Computed values

1. gaseous Ir(C5Me5)(CO)2, name: dicarbonyl(pentamethylcyclopentadienyl)iridium: ωB97M-V//ωB97X-D3(BJ) cation relaxation energy (E_relaxed − E_neutral geometry) -0.24 eV
2. gas-phase reaction Lu(NEt2)3 → Lu(NEt2)2 + NEt2: ωB97M(2)//PBE0-D3(BJ) (remark: not checked against measurements) ΔH_diss(298 K) of the bond 352.6 kJ/mol
3. Ta(CH2) adsorbed on the Al-terminated Al3Ta(110) surface: RPBE//rev-vdW-DF2 (remark: the same calculation in rev-vdW-DF2 missed its lab check) formation energy E_f with respect to solid tantalum and gaseous CH4 and H2 2.53 eV
4. amorphous Al2O3 on an amorphous In3GaZn2O8 substrate, In atom (bonded to 5 O at 2.06 to 2.38 Å; 3.8 Å from the defect's centre; 5.0 Å into the amorphous In3GaZn2O8 from the interface) at an O vacancy with added 2 H (charge +4; 2.0 Å into the amorphous In3GaZn2O8 from the interface) in a stack: HSE06 ΔSCF (remark: atoms' shifts narrowly missed their lab check; one small model of the interface; includes a wider rearrangement of the stack; the passivant doesn't stay bonded at the defect) In 3d binding energy shift relative to the average inside the defect-free amorphous In3GaZn2O8 1.35 eV
5. reaction Al(CH2CHCH2)(N(CH3)2)2* → Al(N(CH3)2)2* + CH2CHCH2* on Al/Co-terminated CoAl(110): RPBE//rev-vdW-DF2 (remark: this method puts whole depositions too far uphill; the program warned about an electronic state) reaction energy with each species adsorbed separately -0.36 eV
6. δ-ZnCl2(100) surface, reaction Zn* + 2 Cl* + 2 C2H6(g) → Zn vacancy + Zn(C2H5)2(g) + 2 HCl(g) at a top Zn atom (originally bonded to 4 Cl), 1.82 nm² cell: ωB97M-V//r²SCAN+rVV10 (remark: r2SCAN+rVV10 missed its lab check on which materials etch) overall reaction energy per atom removed 5.84 eV
7. molybdenum diphosphide (space group Cmc21, orthorhombic), r2SCAN structure, axes a < c < b: HSE06 G/A (ballistic) across (111) 0.118 ×10¹⁵ S/m²
8. shorted MIM structure with cobalt-terminated CoAl(001) plates and a (001)-oriented P4mm PbTiO3 insulator, 17 cation planes thick, ending in PbO, CsCl-type CoAl strained to fit the film, abrupt single-domain model: spin-polarized r²SCAN+rVV10 on geometries relaxed without spin (remark: the same calculation in r2SCAN+rVV10 missed its lab check; sensitive to spin; carriers spilled into the film in r2SCAN+rVV10, so barriers and fields reflect a pinned band edge, not the interface; includes any change in the interface's bonding) Φ_n(P away from electrode) − Φ_n(P toward electrode) 0.38 eV
9. reaction MoO2(acac)2* + O* → MoO2(acac)* + CH3C(O)2CHC(CH3)O* on Mo(111), acac: acetylacetonate: optB88-vdW//rev-vdW-DF2 (remark: this method puts whole depositions too far uphill) reaction energy with each species adsorbed separately -0.56 eV
10. gas-phase dissociative attachment (e + C2F3Br → CF2⁻ + CFBr), parent molecule: bromotrifluoroethylene: B2GP-PLYP-D3(BJ)//ωB97X-D3(BJ) (remark: not checked against measurements) thermodynamic energy threshold E_thr at 0 K 3.43 eV
11. clean Ti-terminated TiN(111) surface with an adsorbed Co_2 cluster, lowest form found, unreacted with the surface: RPBE (remark: the same calculation in r2SCAN+rVV10 missed its lab check; the slab's magnetism may be an artefact; its magnetic state differs between methods) binding energy per atom relative to isolated adatoms (positive = bound) 0.04 eV, detachment energy of one atom to an isolated adatom 0.08 eV, E_form per atom (vs. bulk metal) 0.35 eV, E_b = (E_slab + n E_atom − E_cluster/slab)/n 4.00 eV
12. Si2N2O (space group Cmc21), N on O's site next to a vacancy of O, charge 0, spin 1/2, about Cs symmetry, nucleus: N with 3 Si at 1.72 to 1.73 Å, 2.74 Å from the atom with the most spin, mean of 2 alike: HSE06 isotropic hyperfine parameter A_iso of ¹⁴N 1.53 MHz, ¹⁴N anisotropic hyperfine constant b (A∥ = a + 2b) 1.84 MHz, ¹⁴N nuclear quadrupole coupling constant -2.05 MHz, quadrupolar asymmetry parameter η_Q 0.05, site spin magnetisation (Voronoi-cell integration) 0.029 electrons, local s-channel spin population (PAW-sphere projection) 0.001 electrons
13. anatase TiO2, (100) film at 0% biaxial strain, space group I41/amd, the ideal anatase cell's axes: PBEsol (remark: the same calculation in PBEsol on the r2SCAN+rVV10 structure missed its lab check) ion-clamped dielectric constant in the a direction 6.86, optical dielectric constant along the b axis 6.86, ε_∞ along c 6.28
14. tetragonal P42/nmc ZrO2 with Ca substituting 6.25% of the cation sites and charge-compensating vacancies on 3.12% of the O sites, stress-free, one quasi-random Zr30Ca2O62 cell: r²SCAN+rVV10 (remark: the cell is held, and may deform if free) effective IR-active phonon frequency 218 1/cm
15. Ni incorporated on the Si sublattice where Si-terminated NiSi2(111) meets Ta-terminated WC-type TaN(0001) in a coincidence lattice, one antisite atom per 0.88 nm², matched at 7:12 surface cells, rotated by 10.9°, TaN strained by -1% and -1%: RPBE (remark: not checked against measurements; an idealized interface, with no sites tried inside the TaN) solute segregation energy to the energetically preferred site from a substitutional site in bulk NiSi2 (negative if bound) 0.03 eV
16. rhodium aluminide (space group Pm-3m, cubic), stoichiometric crystal: r²SCAN + transition-state theory with r²SCAN vibrations (remark: this method missed its lab check on diffusion in compounds; a lower path may exist) Arrhenius activation energy of the Rh net-transport diffusion coefficient (not the tracer one) at 300 °C 3.98 eV, log10 of the mass-transport (non-tracer) diffusion coefficient of Rh in cm²/s at 100 °C -56.0, log10 of the mass-transport (non-tracer) diffusion coefficient of Rh in cm²/s at 300 °C -37.2, log10 of the mass-transport (non-tracer) diffusion coefficient of Rh in cm²/s at 400 °C -32.0, frequency factor D_0 for net Rh transport (not the tracer value) 0.007 cm²/s, ΔV* for Rh diffusion (net transport, not tracer) 1.33 atomic volumes
17. N segregated at the Σ9 (114)[1-10] symmetric tilt grain boundary in fcc Cu, most stable interstitial site, one solute atom per 1.08 nm²: r²SCAN (remark: this method missed its lab check) segregation energy from interstitial solution in bulk copper (negative when the solute is bound) -0.54 eV
18. perovskite-phase SrTiO3 with 2 aluminum substituted for titanium and 1 oxygen vacancy for every 8 formula units, lowest arrangement found, stress-free, space group Amm2, pseudocubic axes a ≤ b ≤ c: PBEsol (remark: not checked against measurements; the cell is polar, so this may be a frozen ferroelectric's response; omits the quantum motion that keeps real SrTiO3 non-polar; includes local shifts around the defects) point-charge polarization with formal ionic charges 1.2 μC cm⁻²
19. vacancy-compensated Gd-doped HfO2 (monoclinic, P21/c) with 12.5% Gd on cation sites and 3.12% vacancies on O sites, clamped to the polar phase's (111) plane at +2% biaxial strain, in its own lowest orientation, one quasi-random Hf28Gd4O62 cell: r²SCAN+rVV10 average Bader charge per Gd atom 2.20 e, average Bader charge per Hf atom 2.71 e, average Bader charge per O atom -1.37 e
20. formation of cyclo[CCHCHCHCH]* and H* from a chemisorbed Cp ligand on Rh(111): r²SCAN+rVV10//rev-vdW-DF2 (remark: the same calculation in rev-vdW-DF2 missed its lab check; the slab's lower magnetic state isn't used) activation energy from the adsorbed reactant 1.16 eV
21. pristine (0001) facet of Ru, ordered monolayer of the thiol C12H26S (R-SH → RS* + ½ H2, R = dodecyl), 4.54 molecules per nm², 2 per cell: rev-vdW-DF2 n(gauche) for the tail bonds 0 per cell, mean count of surface attachment bonds 3 per molecule, mean bond length between adsorbate S and surface Ru 2.45 Å
22. electron-attachment-induced cleavage of vapor-phase AsH(SiH3) into neutral As(SiH3) and the atomic hydrogen anion: PBE0-D3(BJ)//ωB97X-D3(BJ) (remark: not checked against measurements) thermodynamic energy threshold E_thr at 0 K 2.28 eV
23. glassy InGaZnO4, Ga atom (neighbours O at 1.83, 1.85, 1.86 and 1.88 Å; nearest metal Zn at 2.83 Å; 2.54 Å from the defect) at interstitial H (charge 0; as H on metal; nearest metals Zn at 1.8 Å, Ga at 2.5 Å, Ga at 2.6 Å, Ga at 2.8 Å and Zn at 2.9 Å): LAK on r²SCAN geometries (remark: a learned potential made the glass; the structure isn't a minimum in HSE06; the isotropic part lacks core polarization; this form is never the stable one in HSE06) a_iso for ⁶⁹Ga -35.7 MHz, smallest-magnitude principal component of the ⁶⁹Ga HFC tensor -34.7 MHz, ⁶⁹Ga hyperfine tensor eigenvalue of second-largest magnitude -35.4 MHz, ⁶⁹Ga hyperfine coupling A_zz (largest-magnitude principal value) -37.1 MHz
24. C in place of one Co atom 0.1 Å below the Co/Si-terminated CoSi(100) surface, C relaxes off the site: BEEF-vdW on rescaled rev-vdW-DF2 geometries (remark: the same calculation in rev-vdW-DF2 missed its lab check on pure metals; reference state: run without spin, though it may be magnetic) impurity segregation energy, E(this site) − E(same site type 4.3 Å deep) -2.09 eV
25. the fcc Cu(111) / Al2Mo-terminated R-3c Al5Mo(0001) junction, listed from the bottom up, matched at 4:1 surface cells, strained by up to 1.6%, each crystal's close-packed rows turned from the last one's by 28°: r²SCAN + Landauer transport (remark: this method missed its lab check on sharp joins of pure metals; an idealized interface; may not be converged) ASR (area-specific resistance) 7.54 fΩ m², mean electron reflection probability for incidence from the lower Cu 90.3 %, average electron reflection probability on incidence from the upper Al5Mo 71.7 %, specific Landauer conductance (per unit area) 0.1074 ×10¹⁵ S/m²
26. gaseous Sn(CF3), name: (trifluoromethyl)tin: binary-encounter-Bethe (BEB) theory on Hartree-Fock orbitals with an ωB97M-V threshold (remark: not checked against measurements) electron-impact ionisation rate coefficient for Maxwellian electrons at kT = 2 eV 5.5e-16 m³/s, electron-impact ionisation rate coefficient for Maxwellian electrons at kT = 3 eV 2.9e-15 m³/s, electron-impact ionisation rate coefficient for Maxwellian electrons at kT = 5 eV 1.4e-14 m³/s, electron-impact ionisation rate coefficient for Maxwellian electrons at kT = 10 eV 5.8e-14 m³/s
27. gaseous Ir(SiH2Cl)CpCl: ωB97X-D3(BJ) net dipole moment 5.95 D
28. symmetric Σ17(223)[1-10] tilt boundary in face-centered cubic iridium: r²SCAN (remark: this method missed its lab check) excess energy of the grain boundary per unit area 1.417 J/m2, area-normalised excess volume 0.20 Å
29. PtAl intermetallic (space group P213, cubic), free-standing (100) slab, 1.71 nm thick,, 14 atomic layers, both faces Al/Pt-terminated and cut 0.92 Å above the next Al/Pt layer: PBEsol + non-self-consistent spin-orbit coupling on rescaled r²SCAN geometries density of states at the Fermi level 0.171 states/(eV atom)
30. the gas-phase dissociative ionization e⁻ + SiH2Me2 → SiH2Me + CH3⁺ + 2 e⁻: PBE0-D3(BJ)//ωB97X-D3(BJ) (remark: not checked against measurements) thermodynamic energy threshold E_thr at 0 K 13.69 eV
31. wurtzite AlN with 50% Er on the cation sublattice, stress-free, one quasi-random Al24Er24N48 cell: r²SCAN longitudinal sound velocity v_33^D 5.75 km s⁻¹
32. splitting of Al(CH3)ClF* into AlClF* and CH3* on Al-terminated γ-TiAl(110): harmonic transition-state theory on RPBE//rev-vdW-DF2 log10(k_f/s⁻¹) at 200 °C 6.4, log10(k_f/s⁻¹) at 300 °C 7.5, log10(k_f/s⁻¹) at 400 °C 8.3, log10 k_b (s⁻¹ per site, unit coverages) at 300 °C 9.4, log10 of the probability of reaction per surface impingement from the gas at 300 °C -0.8